Computed values

HSE06 hybrid DFT predicts that molybdenum atom replacing selenium in a free-standing 2H-WSe2 monolayer (remark: not checked against measurements) has a formation energy when neutral (from bcc Mo and solid Se) of 5.07 eV.
HSE06 hybrid DFT predicts that Ta_W+V_S defect complex in free-standing 2H-WS2 single layer (remark: a lower bound, as the guest's own compounds aren't counted; not checked against measurements) has a neutral dopant formation energy in W-rich conditions with bcc Ta as the dopant reference of 1.09 eV and a neutral dopant formation energy in S-rich conditions with bcc Ta as the dopant reference of -0.28 eV.
rev-vdW-DF2 predicts that Cr on Mo's site beside an adatom of H in free-standing monolayer 2H-MoS2 (remark: not checked against measurements) has a formation energy when neutral (from bcc Cr, H2 gas and bcc Mo) of 1.85 eV.
HSE06 hybrid DFT predicts that carbon atom replacing selenium in a free-standing 2H-MoSe2 monolayer (remark: a lower bound, as the guest's own compounds aren't counted; not checked against measurements) has a charge-neutral formation energy, Mo-rich limit, C from graphite of 2.30 eV and a charge-neutral formation energy, Se-rich limit, C from graphite of 3.45 eV.
rev-vdW-DF2 gives titanium atom replacing molybdenum in a free-standing 2H-MoTe2 monolayer (remark: a lower bound, as the guest's own compounds aren't counted; not checked against measurements) a neutral defect formation energy under Mo-rich conditions, with μ_Ti referenced to hcp Ti of -0.44 eV and a neutral defect formation energy under Te-rich conditions, with μ_Ti referenced to hcp Ti of -0.97 eV.
r2SCAN+rVV10 predicts that substitutional defect Ta_Hf in an unsupported 1T-HfS2 sheet one monolayer thick (remark: not checked against measurements) has a formation energy when neutral (from bcc Ta and hcp Hf) of 2.43 eV.
r2SCAN+rVV10 gives S_ad on free-standing ML h-BN (remark: not checked against measurements) a formation energy in the 0 charge state from α-S of 2.30 eV.
rev-vdW-DF2 predicts that Co adatom on free-standing phosphorene (remark: the same atoms are lower as another defect; not checked against measurements) has an E_f (q = 0) vs. hcp Co of 1.48 eV.
r2SCAN+rVV10 gives Al substitutional at the In site of freestanding single-layer InSe (remark: not checked against measurements) a formation energy when neutral (from fcc Al and solid In) of -0.40 eV.
HSE06 hybrid DFT gives substitutional defect As_S in an unsupported 1T-PtS2 sheet one monolayer thick (remark: a hybrid suits the metal reservoir poorly; not checked against measurements) a q = 0 formation energy w.r.t. solid As and α-S of 1.28 eV.
HSE06 hybrid DFT predicts that a vacancy of S beside a vacancy of S in free-standing monolayer PdS2 (pentagonal) (remark: a hybrid suits the metal reservoir poorly; not checked against measurements) has a formation energy in the 0 charge state from α-S of 4.64 eV, an E^f(q = 0) at the S-rich limit of 4.64 eV and an E^f(q = 0) at the Pd-rich limit of 3.36 eV.
r2SCAN+rVV10 predicts that the Ni adatom defect in free-standing monolayer GaSe (remark: the same atoms are lower as another defect; not checked against measurements) has a neutral defect formation energy referenced to fcc Ni of 2.47 eV.